Cd₂Mg₃O₆Zn (space group P1)
functional: HSE
theoretical lowest direct bandgap: 2.761 eV
G_VRH: 39.26 GPa
Young's modulus (Voigt–Reuss–Hill average): 106.3 GPa
VRH Poisson's ratio: 0.353
longitudinal sound velocity vl (polycrystalline): 5.984 km s⁻¹
S-wave velocity of the polycrystalline material: 2.851 km s⁻¹

sodium metagallate (space group I4̄2d), (100)-plane biaxial strain: -1%
functional: PET-OMat-S (machine-learned potential)
E_strain: 1.016 meV atom⁻¹
avg. in-plane stress (+ = tension): -1.226 GPa

MoS₄Te₄W₃ (space group P3m1), (0001)-plane biaxial strain: -2%
functional: rVV10
remark: without LO-TO splitting
highest phonon wavenumber at q = 0 (without LO–TO splitting): 401 cm-1

BiSe₄Tl₃ (space group I4/mmm)
functional: HSEsol
B0: 50 GPa

CuMg₃Zn₂ (space group P4/mmm)
functional: PET-MAD-S 1.6 (machine-learned potential)
remark: doubtful: it relaxed to a cell whose proportions differ from the given one's by over 8%
G_VRH: 31.77 GPa
Young's modulus (Voigt–Reuss–Hill average): 81.33 GPa
C11: 77.21 GPa
C12: 54.90 GPa
C13: 53.76 GPa
C33: 75.74 GPa

AuBiK₂ (space group Cmcm)
functional: r²SCAN
mean high-frequency relative permittivity: 7.954
directionally averaged long-wavelength refractive index: 2.820

FeLa₃Sn (space group P4mm)
functional: r2SCAN+rVV10
cell volume per atom: 28 Å^3/atom

Be₃HgS₄ (space group Cmmm)
functional: PET-OMat-S (machine-learned potential)
formation enthalpy: -0.2 eV/atom

CuIr₂Nb (space group I4/mmm)
functional: optB88-vdW
remark: doubtful: it includes the strain energy of another functional's geometry
formation enthalpy: -0.4 eV/atom

WRh (space group Pmma)
functional: HISS
theoretical band-gap energy: 0.0 eV
expt.: WRh (phase not stated): band gap 0 eV (a metal, no gap)

HK₃Te (space group Pm3̄m)
functional: PET-OMat-S+D3(BJ) (machine-learned potential)
cell volume per atom: 29 Å^3/atom

BrCl₃CsNbO (space group P1), cell parameters taken from CsVOBrCl₃
functional: HSE
remark: without LO-TO splitting
highest phonon wavenumber at q = 0 (without LO–TO splitting): 1007 cm-1

L12 CrNi₃ (space group Pm3̄m)
functional: SevenNet-l3i5 (machine-learned potential)
formation enthalpy: 0.0 eV/atom

Au₂ScTi (space group P4/mmm)
functional: r²SCAN
theoretical band-gap energy: 0.0 eV

Al₇Ru (space group Cmmm)
functional: DFT-LDA
cell volume per atom: 15 Å^3/atom

LiCuGa2Se3S (space group Cm)
functional: TM
remark: doubtful: it includes the strain energy of another functional's geometry
formation enthalpy: -0.7 eV/atom

AgGa₆Zn (space group P4/mmm)
functional: r2SCAN+D3(BJ)
remark: doubtful: it includes the strain energy of another functional's geometry
formation enthalpy: 0.1 eV/atom

silver astatide (space group F4̄3m)
functional: GGA-PBEsol
formation enthalpy: -0.2 eV/atom

Ag₂I₄InNa (space group P2/m)
functional: PET-MAD-S 1.6 (machine-learned potential)
B0: 23 GPa

GaLiSe₄Si (space group I4̄)
functional: r²SCAN
remark: without LO-TO splitting
highest phonon wavenumber at q = 0 (without LO–TO splitting): 428 cm-1

Cd₅SSeTe₃ (space group R3m)
functional: HISS
theoretical band-gap energy: 1.3 eV

BeSe₄Zn₃ (space group R3m)
functional: PET-OMat-S (machine-learned potential)
cell volume per atom: 22 Å^3/atom

AlIn₃N₄ (space group P4̄3m), (001)-plane biaxial strain: +2%
functional: PET-MAD-S 1.6 (machine-learned potential)
cell volume per atom: 14 Å^3/atom

BCaCuN (space group P4/nmm)
functional: GGA-PBEsol
cell volume per atom: 12 Å^3/atom